crystal & space group & method & bulk modulus [GPa] \\
\hline
BaAgTeF & P4/nmm & r2SCAN+rVV10 & 49 \\
L10 PtZn & P4/mmm & DFT-r2SCAN & 198 \\
Mn2RhAu2 & I4/mmm & DFT-r2SCAN & 145 \\
Be$_{11}$C$_{4}$N$_{2}$ & C2/m & r2SCAN+rVV10 & 167 \\
VCr$_{2}$P$_{3}$ & P6$_{3}$/mmc & DFT-r2SCAN & 114 \\
CaHgSn & P6$_{3}$mc & DFT-r2SCAN & 50 \\
CsAgZrSe$_{3}$ & Cmcm & DFT-r2SCAN & 34 \\
ThCl$_{4}$ & I4$_{1}$/amd & DFT-r2SCAN & 36 \\
Y$_{2}$ScH$_{3}$Te$_{3}$ & P$\bar{6}$m2 & r2SCAN+rVV10 & 77 \\
TiMoN$_{2}$ & R$\bar{3}$m & DFT-PBE & 307 \\
Gd$_{2}$Ni$_{3}$B$_{6}$ & Cmmm & DFT-r2SCAN & 192 \\
Ra$_{2}$BaUO$_{6}$ & P2$_{1}$/c & DFT-r2SCAN & 89 \\